## strontium niobium germanide (SrNbGe₃) (P6₃/mmc)
r2SCAN results
number of electrons in occupied 4d states per Nb atom: 4.4
niobium 4d band centre (filled states only, Fermi level at zero): -2.35 eV
number of electrons in occupied 4s states per Ge atom: 1.4
germanium 4s band centre (filled states only, Fermi level at zero): -8.65 eV
number of electrons in occupied 4p states per Ge atom: 3.0
germanium 4p band centre (filled states only, Fermi level at zero): -2.76 eV

## LiTlUS3 (Cmcm)
r2SCAN results
number of electrons in occupied 3p states per S atom: 4.6
band center ε_3p − E_VBM of occupied S states: -2.74 eV

## Ca2ZnPuO6 (P21/c)
r2SCAN+U results
number of electrons in occupied 3d states per Zn atom: 9.9
band center ε_3d − E_VBM of occupied Zn states: -5.03 eV
number of electrons in occupied 6d states per Pu atom: 1.7
band center ε_6d − E_VBM of occupied Pu states: -3.83 eV
number of electrons in occupied 5f states per Pu atom: 4.7
band center ε_5f − E_VBM of occupied Pu states: -2.11 eV

## ScZrCu (I4mm)
r2SCAN results
number of electrons in occupied 3d states per Sc atom: 1.9
scandium 3d band centre (filled states only, Fermi level at zero): -1.28 eV
number of electrons in occupied 4d states per Zr atom: 3.2
zirconium 4d band centre (filled states only, Fermi level at zero): -1.34 eV
number of electrons in occupied 3d states per Cu atom: 9.7
copper 3d band centre (filled states only, Fermi level at zero): -3.26 eV

## intermetallic LaPdAuSn₂ (I-4m2)
r2SCAN results
number of electrons in occupied 5d states per La atom: 2.1
lanthanum 5d band centre (filled states only, Fermi level at zero): -2.10 eV
number of electrons in occupied 4f states per La atom: 0.1
lanthanum 4f band centre (filled states only, Fermi level at zero): -1.63 eV
number of electrons in occupied 4d states per Pd atom: 9.4
palladium 4d band centre (filled states only, Fermi level at zero): -3.00 eV

## strontium lanthanum rhodium oxide (SrLaRh₂O₆) (Imm2)
r2SCAN results
number of electrons in occupied 5d states per La atom: 1.2
lanthanum 5d band centre (filled states only, Fermi level at zero): -4.00 eV
number of electrons in occupied 4f states per La atom: 0.2
lanthanum 4f band centre (filled states only, Fermi level at zero): -2.92 eV
number of electrons in occupied 4d states per Rh atom: 7.1
rhodium 4d band centre (filled states only, Fermi level at zero): -3.14 eV

## C₅H₁₀ClN₃ (P2₁2₁2₁)
r2SCAN+rVV10 results
number of electrons in occupied 3p states per Cl atom: 5.7
band center ε_3p − E_VBM of occupied Cl states: -0.40 eV

## yttrium bismuth oxide (Y₂BiO₂) (I4/mmm)
r2SCAN results
number of electrons in occupied 4d states per Y atom: 1.4
yttrium 4d band centre (filled states only, Fermi level at zero): -4.52 eV
number of electrons in occupied 6s states per Bi atom: 1.8
bismuth 6s band centre (filled states only, Fermi level at zero): -10.66 eV
number of electrons in occupied 6p states per Bi atom: 3.8
bismuth 6p band centre (filled states only, Fermi level at zero): -2.03 eV

## tantalum vanadium antimonide (TaV₂Sb) (P4₂/mmc)
r2SCAN results
number of electrons in occupied 5p states per Sb atom: 3.6
antimony 5p band centre (filled states only, Fermi level at zero): -4.54 eV

## intermetallic Ta₂Pd₉Sn (P4/mmm)
r2SCAN results
number of electrons in occupied 5d states per Ta atom: 3.6
tantalum 5d band centre (filled states only, Fermi level at zero): -3.97 eV
number of electrons in occupied 4d states per Pd atom: 9.2
palladium 4d band centre (filled states only, Fermi level at zero): -3.89 eV
number of electrons in occupied 5s states per Sn atom: 1.4
tin 5s band centre (filled states only, Fermi level at zero): -8.03 eV

## Rb2SnSi3O9 (P63/m)
r2SCAN results
number of electrons in occupied 4p states per Rb atom: 6.0
band center ε_4p − E_VBM of occupied Rb states: -8.62 eV
number of electrons in occupied 5s states per Sn atom: 0.6
band center ε_5s − E_VBM of occupied Sn states: -7.11 eV
number of electrons in occupied 5p states per Sn atom: 0.9
band center ε_5p − E_VBM of occupied Sn states: -4.43 eV

## C₁₄H₁₁ClN₂OS (P-1)
r2SCAN+rVV10 results
number of electrons in occupied 2p states per C atom: 2.7
band center ε_2p − E_VBM of occupied C states: -5.19 eV
number of electrons in occupied 1s states per H atom: 0.7
band center ε_1s − E_VBM of occupied H states: -6.43 eV
number of electrons in occupied 2p states per O atom: 4.6
band center ε_2p − E_VBM of occupied O states: -3.99 eV